Formula; Symmetry; System; Method; Strain energy per atom [meV/atom]; Shear stress τ [GPa]
rhombohedral MoSeTe; R3m; +2.25% shear strain between [1-100] and [11-20]; PET-OMat-S+D3(BJ) (machine-learned potential); 1.952; 1.264